First-principles data

amorphous HfO2 with 6.7 OH per nm², surface O atom (bonded to Hf, and to Ti of the adsorbate; 0.1 Å below the adsorbate-free surface's top heavy atom) beside the adsorbed product of the step O-H* + Ti(OiPr)4 → O-Ti(OiPr)3* + iPrOH, coverage 0.84 per nm² / r2SCAN+rVV10 (remark: one small patch, and a learned potential made the glass; the product may have lower forms) / O–Hf bond length 2.04 Å / bond length between surface O and adsorbate Ti 1.75 Å